Simulation summary

Calculations on ZrO₂:Ga,F (P21/c monoclinic) with 3.12% cation-site Ga and 1.56% anion-site F (stress-free, one quasi-random Zr31GaO63F cell) with r2SCAN+rVV10 yield an effective number of nearest neighbors of F of 3.0 and a mean bond length at F sites of 2.240 angstrom.

With r2SCAN+rVV10, we obtain for ZrO₂:La,F (P21/c monoclinic) with 12.5% cation-site La and 6.25% anion-site F (stress-free, one quasi-random Zr28La4O60F4 cell) an effective number of nearest neighbors of F of 2.7 and a mean bond length at F sites of 2.270 angstrom.

Calculations on non-polar orthorhombic (Pbcn) HfO2 with Al on 12.5% of the cation sites and F on 6.25% of the anion sites (stress-free, one quasi-random Hf28Al4O60F4 cell) with r2SCAN+rVV10 yield an effective number of nearest neighbors of F of 2.0 and a mean bond length at F sites of 2.066 angstrom.

With r2SCAN+rVV10, we obtain for polar orthorhombic (Pca21) ZrO₂ with Al on 3.12% of the cation sites and F on 1.56% of the anion sites (stress-free, one quasi-random Zr31AlO63F cell) an effective number of nearest neighbors of F of 1.6 and a mean bond length at F sites of 2.052 angstrom.